Simulation summary

r2SCAN gives Ta3Pt (Pm-3n) an average DOS within approximately ±0.4 eV of the Fermi level of 0.941 states/eV per atom. r2SCAN predicts that SnAu (#191) (superlattice with a 1 + 1 repeat) has an average DOS within approximately ±0.4 eV of the Fermi level of 0.494 states/eV per atom. PBEsol gives RuWCo2 (#10) (superlattice with a 4 + 4 repeat) an average DOS within approximately ±0.4 eV of the Fermi level of 1.034 states/eV per atom, a spin polarisation near the Fermi level of 3.07 % and a maximum site-projected spin moment of 0.574 μ_B. SOGGA predicts that Zn2CrWN4 (P3m1) (2 + 2 superlattice) has an average DOS within approximately ±0.4 eV of the Fermi level of 0.136 states/eV per atom. WC gives SrAuSnPb (Amm2) (1 + 1 superlattice) an average DOS within approximately ±0.4 eV of the Fermi level of 0.384 states/eV per atom. HSE06 gives Cu3Ag3Al2 (#11) (superlattice with a 2 + 2 repeat) an average DOS within approximately ±0.4 eV of the Fermi level of 0.253 states/eV per atom. PBEsol predicts that CoZnSn (#38) has an average DOS within approximately ±0.4 eV of the Fermi level of 0.630 states/eV per atom. PBEsol gives Mo (#229) an average DOS within approximately ±0.4 eV of the Fermi level of 0.666 states/eV per atom, a polycrystalline shear modulus in the Voigt-Reuss-Hill approximation of 128.9 GPa, an E_Hill of 335.2 GPa, an elastic tensor component C11 of 498.1 GPa, an elastic tensor component C12 of 170.7 GPa and an elastic tensor component C44 of 109.8 GPa. Measurements on it find a shear modulus of 122 GPa (bcc), a Young's modulus of 317 GPa (polycrystal, as-rolled), a C11 of 463.7 GPa (bcc, 298 K), a C12 of 176 GPa (single crystal, 293 K, ultrasonic) and a C44 of 110 GPa (bcc, single crystal, 298 K). optB86b-vdW predicts that ZrNiCuAl (#164) has an average DOS within approximately ±0.4 eV of the Fermi level of 0.557 states/eV per atom. TASK gives Fe6AlGa (Pmmm) (3 + 3 superlattice) an average DOS within approximately ±0.4 eV of the Fermi level of 0.673 states/eV per atom, a spin polarisation near the Fermi level of -56.82 % and a maximum site-projected spin moment of 2.685 μ_B. PBEsol predicts that eta-AuSn4 (#68) has an average DOS within approximately ±0.4 eV of the Fermi level of 0.431 states/eV per atom. BEEF-vdW gives CrFeIrPt (#25) (superlattice with a 1 + 1 repeat) (remark: not the ground state) an average DOS within approximately ±0.4 eV of the Fermi level of 1.309 states/eV per atom, a spin polarisation near the Fermi level of 6.20 % and a maximum site-projected spin moment of 2.913 μ_B. OFR2 predicts that Sc2NAs (#166) has an average DOS within approximately ±0.4 eV of the Fermi level of 0.256 states/eV per atom. v2-sregTM predicts that LaFeGe (#129) has an average DOS within approximately ±0.4 eV of the Fermi level of 0.879 states/eV per atom. HSE03 gives LaCePt8 (#123) (superlattice with a 1 + 1 repeat) an average DOS within approximately ±0.4 eV of the Fermi level of 0.828 states/eV per atom. HSE06 predicts that BaSrMg2Co2Ga4 (P4/mmm) (2 + 2 superlattice) has an average DOS within approximately ±0.4 eV of the Fermi level of 0.472 states/eV per atom.